DFT results

Calculations on a neutral Sn vacancy in Ta3SnS6 (P63/mcm) (40-atom cell, from the pure elements) with PET-OMat-S (machine-learned potential) yield a ΔEf of 0.45 eV.